Simulation summary

Q: What does PBE+D3(BJ) give for the molybdenum tin sulfide MoSnS4 (#187)?
A: The wavenumber of the lowest-lying optical phonon at the Brillouin zone centre (negative if imaginary) is 36.84 cm^-1.

Q: What does MACE-MPA-0 (machine-learned potential) give for ordered W0.5Mo0.5N (#194) (+2% uniaxial strain along [1-100])?
A: The mean atomic volume is 10 Å3/atom.